DFT results

Crystal & Space group & System & Functional & Remark & Result \\
\hline
a free-standing (010) film of 6 cation layers cut from antipolar orthorhombic (Pbca) ZrO2 & - & indexed on a 10.1 × 5.3 × 5.1 Å cell, with 2 H2O taken up on each face per 51 Å² cell & r²SCAN on r²SCAN+rVV10 geometries & the same calculation in r2SCAN+rVV10 missed its lab check & surface energy γ (mean of both faces, relative to the crystal and free H2O at 0 K) 0.40 J m⁻²; mean H2O uptake energy per molecule, relative to the adsorbate-free film (negative if downhill) -2.103 eV \\
Ru & P63/mmc & (10-12) surface, unreconstructed, terrace ending in a close pair of planes, vicinal to (10-11), second lowest-energy edge termination in PBEsol, whose least coordinated atom is Ru with 7 neighbours & LDA on rescaled PBEsol geometries & not checked against measurements & surface energy γ 3.81 J m⁻² \\
free-standing (-101) slab of monoclinic (P21/c) Hf0.5Zr0.5O2 with 8 cation layers & - & alternating Hf and Zr planes, 1 NH3 adsorbed per 35 Å² cell on each surface & r²SCAN on r²SCAN+rVV10 geometries & not checked against measurements & surface energy γ (mean of both faces, relative to the crystal and free NH3 at 0 K) 1.00 J m⁻²; relative energy (references: bulk monoclinic P21/c and free NH3, 0 K) 273.0 meV per cation; mean NH3 uptake energy per molecule, relative to the adsorbate-free film (negative if downhill) -1.157 eV \\
free-standing (001) slab of monoclinic (P21/c) HfO2 with 6 cation layers & - & each surface carrying 3 added H2O per 26 Å² & one-shot HSE06 on r²SCAN+rVV10 orbitals and geometries & the same calculation in r2SCAN+rVV10 missed its lab check & surface energy γ (mean of both faces, relative to the crystal and free H2O at 0 K) -0.29 J m⁻²; mean H2O uptake energy per molecule, relative to the adsorbate-free film (negative if downhill) -1.045 eV \\
β-Ga2O3(100) slab in vacuum (6 cation layers, bulk space group C2/m) & - & indices based on a 12.2 × 3.0 × 5.8 Å unit cell, 2×1 supercell, coverage of 1 NH3 per 35 Å² on each side & r²SCAN+rVV10 & not checked against measurements & surface energy γ (mean of both faces, relative to the crystal and free NH3 at 0 K) 0.45 J m⁻²; energy relative to the bulk β (C2/m) phase and free NH3 at 0 K 83.1 meV per cation; mean NH3 uptake energy per molecule, relative to the adsorbate-free film (negative if downhill) -0.964 eV \\
cobalt monosilicide & P213, #198 & (301) slab, outer planes as cut: Co/Si/Si/Si2 at depths of 0.0/0.3/0.4/0.6 Å & optB88-vdW//rev-vdW-DF2 & not checked against measurements & surface energy γ (at mid-range chemical potentials) 2.30 J m⁻² \\
free-standing (0001) film of 8 cation layers cut from layered hexagonal (P63/mmc) AlN & - & Miller indices referred to a 3.3 × 3.3 × 4.1 Å cell, clean surface & LDA on r²SCAN+rVV10 geometries & not checked against measurements & surface energy γ (mean of both faces) 1.11 J m⁻²; ΔE vs. bulk WZ (P63mc) 340.6 meV per cation; energy of the crystal that it was cut from relative to the bulk wurtzite (P63mc) phase 177.8 meV per cation; absolute vacuum-level difference between the two surfaces 0.00 eV \\
free-standing fluorite (Fm-3m) CeO2(110) slab with 8 cation layers & - & each surface carrying 1 added H2O per 42 Å² & PBEsol on r²SCAN+rVV10 geometries & the same calculation in r2SCAN+rVV10 missed its lab check & surface energy γ (mean of both faces, relative to the crystal and free H2O at 0 K) 0.79 J m⁻²; mean H2O uptake energy per molecule, relative to the adsorbate-free film (negative if downhill) -0.948 eV \\
elemental tantalum & Im-3m, #229 & (5 4 -1) free surface, off-cut from (110), not reconstructed & GGA-PBEsol & not checked against measurements & surface energy γ 2.78 J m⁻² \\
a free-standing (110) film of 4 cation layers cut from α-PbO2-type (Pbcn) SnO2 & - & indexed on a 4.7 × 5.7 × 5.2 Å cell, bare & PBEsol on r²SCAN+rVV10 geometries & not checked against measurements & surface energy γ (mean of both faces) 1.35 J m⁻²; energy relative to bulk rutile (P42/mnm) 451.3 meV per cation; excess energy of the underlying bulk polymorph over bulk rutile (P42/mnm) 42.4 meV per cation; absolute vacuum-level difference between the two surfaces 0.00 eV \\
freestanding (110)-oriented film of rocksalt ZnO (Fm-3m, 9 cation layers thick) & - & unpassivated & r²SCAN+rVV10 & not checked against measurements & surface energy γ (mean of both faces) 2.02 J m⁻²; ΔE vs. bulk WZ (P63mc) 507.8 meV per cation; energy of the crystal that it was cut from relative to the bulk wurtzite (P63mc) phase 148.0 meV per cation; absolute vacuum-level difference between the two surfaces 0.00 eV \\
freestanding (101)-oriented rutile TiO2 (P42/mnm) film 6 cation layers thick & - & in-plane lattice constants optimized, areas taken before relaxation, unpassivated & r²SCAN+rVV10 & not checked against measurements & surface energy γ (mean of both faces) 1.46 J m⁻²; absolute vacuum-level difference between the two surfaces 0.00 eV \\